Simulation summary

Ir(111)-(2×2)-O (θ = 1/4, fcc sites), surface Ir atom (bonded to 9 Ir, and to N of the adsorbate; 1.2 Å below the adsorbate-free surface's top heavy atom) beside intact adsorbed N2O, surface concentration Γ = 0.98 nm⁻² / r2SCAN+rVV10 (remark: at best metastable, as a reacted form is lower) / shortest Ir–Ir bond length 2.73 Å / largest bond length d(Ir–Ir) 2.75 Å / Ir–N bond length to the adsorbate 2.00 Å